Rh3In [P63/mmc] by DFT-PBEsol => electrical resistivity at 300 K 17.4 μΩ cm
AgYSn2 [P4/mmm] by PET-MAD-S 1.6 (machine-learned potential) => heat of formation -0.47 eV per atom
Ba2ScO3Cl [No. 129] by LMBJ => computed minimum direct energy gap 5.290 eV
LaCuIn3 [No. 107] by hybrid DFT (HSE06) => D(E) averaged from about 0.2 eV below to about 0.2 eV above EF 0.272 states/eV per atom
Ba2Ni2Pt [P-3m1] by rMS-RPBEl => V/N 30.4 Å3/atom
ordered Ge0.5Si3.5C [No. 160], (0001) biaxial strain, ε = -2% by DFT (r2SCAN) => D(E) averaged from about 0.2 eV below to about 0.2 eV above EF 0.096 states/eV per atom, strain energy per atom 9.099 meV atom⁻¹, half-trace of the in-plane stress tensor (compression negative) -4.154 GPa
NaLiCdO2 [No. 156], (11-20) biaxial strain, ε = -1.5% by r2SCANh => computed minimum direct energy gap 2.283 eV
ordered Hf0.5Ti0.5O2 [No. 109], +3.6% [001] uniaxial strain by DFT (r2SCAN) => lowest zone-centre optic mode frequency (negative when imaginary) -70.78 cm⁻¹
RbAgNa2SeS [No. 44], constrained to the RbKNa2SeS lattice by DD-r2SCANH => computed bandgap energy 2.11 eV
ordered In0.25Ga0.25Al0.5N [No. 166], +2% (0001) biaxial strain, out-of-plane dimension fixed by RS-DDH => computed bandgap energy 3.04 eV
NaCu2PSeS3 [No. 8] by PBEsol+U (remark: doubtful) => hole effective mass mh* harmonically averaged over directions 0.735 m_e
Sn6Se2Te3S [C2] by DFT-PBEsol => heat of formation -0.35 eV per atom